transition-state theory on HSE06-D3(BJ)//r2SCAN+rVV10 with a ωB97M-V cluster correction predicts that the etch step (*Ge)SiCl3 + Cl(g) → *Ge• + SiCl4(g) (Cl• breaking the last Si-Ge back bond, from the Si side; once the site has reacted with 2 Cl2; Ge in place of three of the site's Si neighbours) on Si(100)-(2×1) surface with every surface dimer terminated by one Cl per atom (periodic surface cell, 1.18 nm² in area) (remark: r2SCAN+rVV10 missed its lab check on barriers; a lower path may exist; includes the strain of a crowded layer; semilocal DFT tends to lower or remove radicals' barriers) has a log10 k$_{ads}$→TS (s⁻¹) at 25 °C, adsorbed state as reactant of -0.5 and a log10 k$_{ads}$→TS (s⁻¹) at 250 °C, adsorbed state as reactant of 5.2.
HSE06 on r2SCAN geometries gives a Ga atom (bonded to 5 O; 3.24 Å from the defect) at interstitial H (charge -1; as H on metal; nearest metals Ga at 1.6 Å, Zn at 2.4 Å, Ga at 3.0 Å, Ga at 3.2 Å and Zn at 3.3 Å) in a-GaZnO (Ga:Zn = 1:1) (remark: such values missed their lab check; a learned potential made the glass; usually not the lowest form at this charge) a gallium-71 quadrupolar coupling C_Q of 24.6 MHz.